Computed values

- monoclinic HfO₂ [P2₁/c], Sn-Si pair (Sn(Hf)–Si(Hf)), lowest-energy configuration for each charge state: DFT-HSE06 (remark: not checked against measurements) ΔEf (q = 0) at a hydrostatic volume change ΔV/V0 = -1.5% 35 meV, ΔEf (q = 0) at a hydrostatic volume change ΔV/V0 = +1.5% -47 meV, formation energy at -2% (001) biaxial strain relative to the unstrained crystal, q = 0 -505 meV, formation energy at +2% (001) biaxial strain relative to the unstrained crystal, q = 0 225 meV, strain-induced shift in formation energy for charge state q = 0, uniaxial stress along [100], ε = -1% -49 meV, strain-induced shift in formation energy for charge state q = 0, uniaxial stress along [100], ε = +1% 49 meV
- amorphous In-Zn oxide (In:Zn = 1:5), O atom (neighbours Zn at 1.94 Å (which has 4 O), Zn at 1.95 Å (4 O), Zn at 2.02 Å (4 O), In at 2.23 Å (6 O); 3.99 Å from the defect) at an O vacancy (charge 0; the missing O was bonded to 2 In and 2 Zn; nearest metals In at 1.2 Å, Zn at 2.0 Å, In at 2.5 Å, Zn at 2.7 Å and Zn at 3.6 Å): r²SCAN ΔSCF (remark: not checked against measurements; a learned potential made the glass) O 1s binding energy relative to the average for oxygen in the defect-free film -0.19 eV
- (110)Si/SiO₂ structure, O atom (bonded to 2 Si at 1.62 to 1.66 Å with an angle of 136°; 5.9 Å from the defect's centre; 0.2 Å into the amorphous SiO2 from the interface) at interstitial H (charge -1; 0.3 Å into the Si from the interface) in a stack: DFT-HSE06 (remark: one small model of the interface) ground-state IAO charge of O -0.91 e
- gas-phase ligand-exchange reaction SnH₂Cl₂ + BH₃ → SnH₃Cl + BH₂Cl: ωB97X-D3(BJ) ΔS_rxn at 298 K and 1 bar 8.5 J/(mol K), ZPE correction to ΔH_rxn 0.6 kJ mol⁻¹
- MoI₂_ads → MoI_ads + I_ads on silicon-terminated Mo₅Si₃(110): optB88-vdW//rev-vdW-DF2 (remark: this method puts whole depositions too far uphill) energy of reaction with all species adsorbed separately 0.56 eV
- hexagonal La2O3 [P-3m1], Al on La's site next to N on O's site, charge -1, at a 4-fold site of O, C1 but nearly Cs symmetry, local vibrational mode: the 4th highest of 4, mainly a stretch of O-Al: DFT-r2SCAN (remark: its lab check passed, but had no case like this; may lie within the host's longitudinal optical band) isotopic shift in harmonic frequency on replacing the defect's ¹⁴N with ¹⁵N -0.6 1/cm, harmonic isotopic shift on replacing ¹⁶O with ¹⁸O at a site 1.84 Å from the defect's Al -9.7 1/cm
- V_O in a-In-Ga-Zn-O (In:Ga:Zn = 10:1:1), EF at the CBM, referenced to ½O₂: DFT-r2SCAN (remark: a learned potential made the glass; not checked against measurements) standard deviation across samples of the minimum formation energy over all sites, charge +2 0.19 eV
- reaction TiCpNCl3* → TiCpCl3* + N* on N/Ti-terminated TiN(100): r²SCAN+rVV10//rev-vdW-DF2 (remark: the same calculation in rev-vdW-DF2 missed its lab check; no saddle was found on the path) proposed-path barrier height above the adsorbed initial state 2.72 eV
- Al(CH₃)₂Cl(ads) → Al(CH₃)Cl(ads) + CH₃(ads) on the Al-terminated (110) surface of Al₃Ta at a CH₃ precoverage of 8.6 nm⁻², simulation cell of 1.4 nm² in the surface plane: RPBE//rev-vdW-DF2 (remark: the layer has a lower arrangement that the search missed; the layer rearranges into a higher form than its reference, and a lower one may exist; the reactant is unbound in this method, so this means little) intrinsic activation energy of the surface step, from the adsorbed reactant 4.44 eV
- rhombohedral InGaZnO₄ (R3m) with Se substituting for 11.1% of the Ga (1.4×10²¹ dopants per cm³), Ga and Zn on separate crystal planes, periodically arranged neutral dopants, cell fixed to the undoped r2SCAN one, site point group m, spin-orbit interaction omitted: LAK on r²SCAN geometries (remark: not checked against measurements; another form is close in energy, and other methods may prefer it) conduction band velocity normalized to the undoped band's at the level one electron per dopant would reach (corrected for the dopant array's band folding) 0.95, unfolded conduction band (CB) weight at the Fermi level for an electron density equal to the dopant density 85 %, relative Se weight in conduction-band states at the one-electron-per-dopant filling level 2.5 %, contribution of the replaced host atom to the conduction band before doping, at the Fermi level for one electron per dopant 1.9 %
- alpha-cristobalite SiO₂ (101) surface carrying 4.9 × 10¹⁴ single silanols/cm², band of the Mo-N stretch of NH bonded to Mo and N (one mode per cell) at the reacting site after the step O-MoCl4* + N2H4 → O-MoCl3(NHNH2)* + HCl (earlier: MoCl5 binds at O-H and loses Cl as HCl), lateral cell size 1.6 nm²: r²SCAN+rVV10 (remark: such values missed their lab check in r2SCAN+rVV10; the product may have lower forms) band position (harmonic approximation) 513 1/cm, ω_harm (D in place of H) 474 1/cm
- fifth transition state in the aqueous cleavage of the Si-N bond of Si(OSiH3)(NH2)2-NHSiH3 (a cluster model of silicon oxynitride) by HF2⁻ with NH4⁺, 3 further explicit waters, etchant at 1 mol/L, its parts already together, associative path; at this point: Si-N breaks: ωB97M-V/SMD//B3LYP-D4 Wiberg bond index of the Si–N bond to the leaving group 0.10, charge of the central Si in Knizia's intrinsic atomic orbital scheme 1.88 e, charge of the departing N atom in the intrinsic atomic orbital basis -0.99 e
- beta-Si₃N₄, vacancy-C pair (V(N)–C(N)), N sites with 3 Si ligands, mean bond length 1.74 Å, and 3 Si ligands, mean bond length 1.74 Å, net spin moment 0 μB when the charge is -2 and 1 μB when it is -3: DD-r²SCAN + one-dimensional multiphonon theory with HSE06 coupling (remark: the pair isn't bound at some charges; the repulsion is overstated; depends on where the coupling is taken; such values missed their lab check badly, and real capture can be far faster) direct multiphonon electron capture cross-section at 300 K, charge state -2 2.8e-22 cm²
- elementary step (CH₃)₃CNH₂* → (CH₃)₃CNH* + H* on CH₂CHCHCH₂-covered Mo(110) with 1.8 preadsorbed CH₂CHCHCH₂ per nm², simulation cell of 1.12 nm² in the surface plane: harmonic transition-state theory on RPBE//rev-vdW-DF2 (remark: the layer has a lower arrangement that the search missed; may be too fast, as any rise to the separated fragments isn't counted) log₁₀ of the forward rate constant kf (s⁻¹) at 200 °C 5.9, log₁₀ of the forward rate constant kf (s⁻¹) at 300 °C 7.1, log₁₀ of the forward rate constant kf (s⁻¹) at 400 °C 8.0
- cubic diamond (C), S-S pair (S(C)–S(C)), lowest-energy configuration for each charge state: DD-r²SCAN (2+/+) level relative to the valence band maximum 2.76 eV, pressure coefficient of ε(+2/+1) − EV -14 meV/GPa, rate of change with pressure of EC − ET for the (+2/+1) level 19 meV/GPa
- Ge(111) surface with each topmost Ge atom bonded to one H atom, etch step (*Ge)2Ge(OH)2 + HF(g) → (*Ge)GeF(OH)2 + *GeH (HF breaking the Ge-Ge back bond; once the site has reacted with 1 H2O), periodic slab with a lateral area of 1.25 nm²: HSE06-D3(BJ)//r²SCAN+rVV10 (remark: not checked against measurements) adsorption energy ΔE_ads of the unreacted species (more negative = more strongly bound) -0.58 eV, product energy relative to the separated reactants 0.04 eV, reaction energy ΔE at the best site identified (product minus isolated reactants) -0.02 eV
- CH₃NC(CH₃)NCH₂* → CH₃NC(CH₃)NCH* + H* on Co/Si-terminated CoSi₂(110): harmonic transition-state theory on rev-vdW-DF2 (remark: this method missed its lab check on barriers) log₁₀ of the forward rate constant kf (s⁻¹) at 200 °C 5.1, log₁₀ of the forward rate constant kf (s⁻¹) at 300 °C 6.5, log₁₀ of the forward rate constant kf (s⁻¹) at 400 °C 7.5, log10 kb (s⁻¹ per site, unit coverages) at 300 °C 10.3, log10 of the probability of reaction per surface impingement from the gas at 300 °C 0.0
- oxygen-vacancy–hydrogen complex near the interface of a-Al₂O₃-capped β-Ga₂O₃(-201), 3.1 Å into the a-Al₂O₃ from interface 1: DFT-HSE06 (remark: one site in one model; the passivant doesn't stay bonded at the defect; includes a wider rearrangement of the stack; its depth differs with its charge; this method missed its lab check) (+3/+1) charge transition level above the VBM of β-Ga₂O₃ 3.31 eV
- α-Al₂O₃(0001) after hydroxylation, with 5.1 OH/nm² in terminal and 5.1 OH/nm² in bridging positions, surface Al atom (bonded to 4 O, and to N of the adsorbate; 1.6 Å below the adsorbate-free surface's top heavy atom) beside intact adsorbed aniline, coverage = 0.73/nm2: PBEsol ΔSCF on r²SCAN+rVV10 geometries (remark: at best metastable, as a reacted form is lower; a bond of the surface opens) Al 2p3/2 BE shift from the substrate signal 0.56 eV
- Si–O bond cleavage in Si(OSiH₃)F₂-OSiH₃ (a cluster model of SiO₂) by HF₂⁻ in aqueous solution, 2 additional explicit H₂O, etchant at 1 mol L⁻¹, associative reaction path: LC-ωPBE-D3(BJ)/SMD//B3LYP-D4 (remark: this method missed its lab check) Gibbs free energy of association of the separated reactants into the reactant complex at 25 °C 27.4 kJ mol⁻¹, free energy of the Si–F bond-forming transition state TS1 relative to the isolated reactants at 25 °C 30.5 kJ mol⁻¹, relative free energy ΔG of the adduct IM1 at 25 °C (separated reactants taken as zero) 7.6 kJ mol⁻¹, Gibbs energy change from the separated reactants to transition state 2 (formation of the Si–F bond accompanied by hydrogen transfer) at 25 °C 36.8 kJ mol⁻¹, second-intermediate free energy referenced to the free reactants (adduct, 25 °C) 29.8 kJ mol⁻¹, Gibbs free energy of the third intermediate (adduct) relative to the separated reactants at 25 °C 3.8 kJ mol⁻¹
- amorphous In-Zn-O with In:Zn = 2:1, O atom (bonded to 3 In and 1 Zn; 2.97 Å from the defect) at interstitial H (charge -1; as a hydroxyl; nearest metals Zn at 2.4 Å, Zn at 2.6 Å, In at 2.7 Å, In at 2.8 Å and In at 2.8 Å): DFT-r2SCAN (remark: not checked against measurements; a learned potential made the glass; it may ionize in a larger cell; metals trap two of the electrons, and in HSE06 such forms are almost never as stable as charge +1; without the cell's charged background, about 0.2 eV higher per unit of positive charge; with the core hole its sign may differ) O 1s XPS binding energy shift (initial-state approximation) referenced to the mean of all O sites in the defect-free film 0.05 eV, initial-state ΔBE(O 1s) vs. the same atom without the defect 0.17 eV
- amorphous Ga-Zn-O with Ga:Zn = 1:2, O atom (neighbours Ga at 1.89 Å (which has 4 O), Zn at 1.91 Å (3 O), Zn at 2.08 Å (4 O), Zn at 2.11 Å (4 O); 2.95 Å from the defect) at an O vacancy holding one H (charge +1; as H on metal; the missing O was bonded to 1 Ga and 2 Zn; nearest metals Ga at 1.8 Å, Zn at 1.9 Å, Zn at 2.6 Å, Zn at 3.4 Å and Ga at 3.4 Å): LAK ΔSCF on r²SCAN geometries (remark: not checked against measurements; a learned potential made the glass; without the cell's charged background, about 0.2 eV higher per unit of positive charge) O 1s binding energy relative to the average for oxygen in the defect-free film 0.69 eV
- aqueous-phase reaction of F⁻ with Si(SiH₃)F₂-SiH₃ (Si cluster model) that breaks the Si-Si bond, 1 extra explicit H2O, 1 M etchant, associative mechanism: DLPNO-CCSD(T)/CBS//B3LYP-D4 plus ωB97M-V/SMD solvation (remark: this method missed its lab check; no saddle was found, so a constrained structure stands in for it; in ωB97M-V/SMD it lies below a neighboring minimum, so is no barrier from that side; with so few waters the separated reactants lie too high, so the etchant seems too reactive) free energy of the Si–F bond-forming transition state TS1 relative to the isolated reactants at 25 °C 27.6 kJ mol⁻¹, ΔG(TS2, Si–Si cleavage) vs. separated reactants at 25 °C 4.0 kJ mol⁻¹
- beta-Ga₂O₃ [C2/m], Co atom occupying a Ga lattice site (Co(Ga)), at the Ga site with 6 O neighbors (average distance 2.00 Å), spin moment 1 μB in the +1 charge state and 0 μB in the 0 charge state: DFT-r2SCAN (remark: the spin is unsure; a lower electronic state was found; such values missed their lab check) emission linewidth at 0 K for electron capture by the +1 charge state 0.48 eV
- vacancy on the Si site near the interface of SiO₂ and relaxed Si₀.₅Ge₀.₅ (001), in the Si₀.₅Ge₀.₅, 8.9 Å away from interface 2, site bonded to 2 germanium and 2 silicon atoms: DFT-r2SCAN (remark: one site in one model; one charge is only metastable; the same calculation in HSE06 missed its lab check) ε(+1/0) − E_VBM, Si₀.₅Ge₀.₅ -0.21 eV
- wurtzite GaN [P6₃mc], Ta interstitial (Taᵢ), total magnetization (μB): 0 for q = +5, 1 for q = +4: HISS (remark: the same atoms are lower as another defect; an unsure charge correction; such barriers missed their lab check, and real ones can be far lower) Marcus activation energy for electron capture by the defect in charge state +5 1.63 eV, hole capture barrier Eb (classical, CCD, initial charge state q = +4) 0.02 eV, Marcus activation energy for hole capture by the defect in charge state +4 0.01 eV
- first transition state in the aqueous cleavage of the Si-B bond of SiH2(OH)-BH3⁻ (a cluster model of boron-doped silicon) by OH⁻ with N(CH3)4⁺, 3 further explicit waters, etchant at 1 mol/L, its parts already together, direct path with no adduct; at this point: H transfer: B3LYP-D4/C-PCM internuclear distance of the scissile Si–B bond to the leaving group 2.028 Å, imaginary frequency magnitude 162 1/cm
- Ru at the Σ5 symmetric tilt GB in bcc W with boundary plane (210) and tilt axis [001], on W sites, solute coverage 1.11 atoms/nm²: DFT-r2SCAN min. Ru-W interatomic distance, d_min 2.51 Å, Bader-analysis charge state of the ruthenium solute (negative = electrons gained) -0.89 e, normal expansion relative to the clean grain boundary -0.02 Å
- InP(110) (bare), band of the antisymmetric N-C stretch of CH3 bonded to N (one mode per cell) at the reacting site after the step SiMe3(NMe2) → SiMe3* + NMe2*, lateral cell size 1.5 nm²: r²SCAN+rVV10 (remark: the product may have lower forms) band position (harmonic approximation) 1190 1/cm, ω_harm (D in place of H) 1183 1/cm
- surface reaction IrCl(CO)₃_ads → Ir(CO)₃_ads + Cl_ads on Ir(111) with 6.8 × 10¹⁴ cm⁻² of preadsorbed Cl, simulation cell of 1.03 nm² in the surface plane: harmonic transition-state theory on RPBE//rev-vdW-DF2 (remark: the barrier may be too high, as the path starts above the reactants' lowest state; the saddle has no imaginary mode on a rigid slab; may be too fast, as any rise to the separated fragments isn't counted) log10(reaction probability per collision from the gas) at 300 °C, site blocking by the layer ignored -18.9
- Cr-doped wurtzite GaN with Cr on 8.33% of cation sites, zero stress, one Ga₄₄Cr₄N₄₈ SQS supercell, best unconstrained minimum-energy path found for switching 48 f.u.: r²SCAN+rVV10 (remark: not checked against measurements) ΔEsw (switching barrier) 111.4 meV per formula unit
- amorphous InGaZnO₄ surface at a coverage of 6.9 OH per nm², C atom (in C8H19N2Ta; bonded to 3 H and C; one of 5 alike) of the adsorbed product of the step O-H* + O-Ta(NtBu)(NEt2)2* → (O)2Ta(NtBu)(NEt2)* + HNEt2 (earlier: Ta(NtBu)(NEt2)3 binds at O-H and loses NEt2 as HNEt2), coverage = 0.86/nm2: PBEsol ΔSCF on r²SCAN+rVV10 geometries (remark: its lab check passed, but had no case like this; one small patch, and a learned potential made the glass; the surface is metastable, as it has a lower form; the product may have lower forms) C 1s core-level binding energy (CLBE, from the surface's pre-adsorption vacuum level, aligned to one measured peak) 288.88 eV